## W3Mn3Pt2 [P-6m2], +3% biaxial strain in the (11-20) plane
DFT (PBE) results
density of states within about 0.2 eV of the Fermi level: 0.974 states/eV per atom
energy relative to the unstrained cell: 34.70 meV/atom
mean in-plane stress, positive in tension: 12.56 GPa

## ZrTi3Si4 [Pm], at 2 GPa
DFT (PBE) results
density of states within about 0.2 eV of the Fermi level: 0.287 states/eV per atom

## Zr5CAs4 [R-3m], at 6 GPa
DFT (PBEsol) results
density of states within about 0.2 eV of the Fermi level: 0.415 states/eV per atom

## ThRu2Ge2 [I4/mmm], -0.8% uniaxial strain along [110]
r2SCAN meta-GGA results
density of states within about 0.2 eV of the Fermi level: 0.446 states/eV per atom
energy relative to the unstrained cell: 0.986 meV/atom
uniaxial stress, positive in tension: -2.113 GPa

## WMoGeSi3 [Amm2], +1% biaxial strain in the (100) plane, other dimensions held
DFT (PBEsol) results
remark: doubtful
density of states within about 0.2 eV of the Fermi level: 0.117 states/eV per atom

## tetragonal lanthanum dicarbide, +1.6% uniaxial strain along [001], other dimensions held
WC results
density of states within about 0.2 eV of the Fermi level: 0.336 states/eV per atom
mean Fermi velocity: 7.441 10⁵ m/s
energy relative to the unstrained cell: 4.893 meV/atom
uniaxial stress, positive in tension: 5.701 GPa

## hexagonal close-packed lanthanum
PBE+SOC results
density of states within about 0.2 eV of the Fermi level: 1.954 states/eV per atom
mean Fermi velocity: 2.941 10⁵ m/s

## ditantalum nitride (Ta2N) [P-31m], +2.4% uniaxial strain along [0001]
AM05 results
density of states within about 0.2 eV of the Fermi level: 0.369 states/eV per atom

## Ba2AlVSe6 [P4/mmm]
DFT (PBE) results
density of states within about 0.2 eV of the Fermi level: 0.745 states/eV per atom
spin polarisation near the Fermi level: 49.48 %

## NbSbI [P-6m2]
r2SCAN meta-GGA results
density of states within about 0.2 eV of the Fermi level: 0.605 states/eV per atom

## W4Mo3 [Fmmm], +1% biaxial strain in the (001) plane, other dimensions held
vdW-DF-cx results
density of states within about 0.2 eV of the Fermi level: 0.539 states/eV per atom

## Hf2TiMoSi4 [Pmmm]
PW91 results
density of states within about 0.2 eV of the Fermi level: 0.599 states/eV per atom